Calculated properties

YGa2AlAs4 in I-42m | PET-OMAD-S (machine-learned potential) | average volume per atom 25.3 Å^3/atom
TiNb2RuN4 in P-3m1, on the lattice of TiMo2RuN4 | r²SCAN (remark: doubtful) | basal-plane ρe-ph at 300 K 89.28 μΩ-cm | phonon resistivity ρph parallel to c at T = 300 K 276.6 μΩ-cm | λ 1.804 | electron mean free path at 300 K 1.397 nm
In2SbGaAlAs5 in Cm | B1WC | theoretical Eg^dir 1.145 eV
TiTa2V3N6 in P3m1 | LDA (remark: doubtful: it includes the strain energy of another functional's geometry) | formation enthalpy -1.57 eV per atom
Hf3SSe5 in P31m | PET-OMAD-S+D3(BJ) (machine-learned potential) | average volume per atom 22.2 Å^3/atom
LaScCu2O2Te2 in P4mm | GGA-PBEsol (remark: doubtful: the cell is unstable against strain in DFT) | elastic stiffness c11 157.0 GPa | elastic stiffness c12 47.80 GPa | elastic stiffness c13 56.41 GPa | elastic stiffness c33 103.0 GPa | elastic stiffness c44 -8.14 GPa
LuZr2N3 in I4/mmm | r2SCAN+SOC | near-Fermi-level density of states (DOS, window half-width ≈ 0.2 eV) 0.255 states/eV per atom
Ga3AlSbAs3 in Amm2 | PET-MAD-S 1.6 (machine-learned potential) | Debye characteristic temperature from elastic data 313.7 K
NbV3C4 in Pmm2 | r²SCAN | theoretical density 5.085 g cm⁻³ | average nearest-neighbour interatomic distance 1.964 angstrom | a 3.246 angstrom | b-axis length 6.490 angstrom | c-axis length 4.554 angstrom | mean Nb-site bond distance (CN = 4) 2.072 angstrom
tetraarsenic triselenide in R-3m | rev-vdW-DF2 | Voigt–Reuss–Hill shear modulus 29.37 GPa | Young's modulus (Voigt–Reuss–Hill average) 73.12 GPa | elastic stiffness c11 113.1 GPa | elastic stiffness c12 35.22 GPa | elastic stiffness c13 31.98 GPa | elastic stiffness c33 47.08 GPa
HfZr3In2 in P-3m1 | r²SCAN (remark: without LO-TO splitting) | maximum zone-center phonon frequency (no LO-TO splitting) 209 cm-1
Pb3Zn2HgTe6 in C2/m | GGA-PBEsol | bulk modulus K 49 GPa
iron platinum in P4/nmm | HSE (remark: doubtful: it relaxed to a cell whose proportions differ from the given one's by over 8%) | near-Fermi-level density of states (DOS, window half-width ≈ 0.2 eV) 0.299 states/eV per atom | DOS spin polarization near EF -21.86 % | largest single-site spin moment (m_max) 3.413 μB [expt.: FePt (CuAuI type, P4/mmm): ordered moment 2.8 μB (for Fe, 300 K, ordered, moment parallel to c, neutron diffraction)]
copper selenophosphate in P-43m, -0.5% biaxial strain in the (001) plane | r²SCAN (remark: without LO-TO splitting) | maximum zone-center phonon frequency (no LO-TO splitting) 321 cm-1
NbMo4Pt2Al in P-4m2 | HISS | average volume per atom 15.3 Å^3/atom
PbSTe in P63mc | LDA | average volume per atom 25.9 Å^3/atom
LiFeF4 in Cmmm, -0.8% uniaxial strain along [100] | GGA-PBEsol | ω_max(Γ) of the simulation cell 538.5 cm-1 | largest single-site spin moment (m_max) 3.907 μB | E_strained − E_unstrained 0.344 meV per atom | uniaxial stress σ (positive in tension) -1.283 GPa
Ta4C3Si in Pmm2 | GGA-PBEsol | average volume per atom 12.7 Å^3/atom
KNaLiP in R3m | LDA | average volume per atom 24.4 Å^3/atom
TiGeO4 in I-4m2, -1% biaxial strain in the (001) plane | SCAN+rVV10 | average volume per atom 10.9 Å^3/atom
BaCaMo4O8 in Amm2, +3.6% uniaxial strain along [001] | r²SCAN | average volume per atom 12.0 Å^3/atom
Ti2Pt2GeSi in R3m, -1% biaxial strain in the (0001) plane | GGA-PBEsol (remark: doubtful) | mean high-frequency relative permittivity 18.43 | n∞ (orientational average) 4.293
Ta2Nb2Mo3Pt in Pmmm | r²SCAN | average bond length from Ta to its 8 closest atoms 2.787 angstrom
α-lead difluoride in Pnma | r²SCAN | speed of sound (shear waves, polycrystal) 1.424 km/s | Debye characteristic temperature from elastic data 189.8 K [expt.: PbF2 (fluorite, Fm-3m): transverse speed of sound 1.717 km/s (300 K, Hill average of single-crystal elastic constants, ultrasonic pulse), Debye temperature 221.2 K (single crystal, 300 K, from elastic constants, from Hill average velocities, ultrasonic pulse)]